Computed values

r2SCAN+D3(BJ) run on rhombohedral OSc₂Se (R3̄m) finished: theoretical band gap = 0.00 eV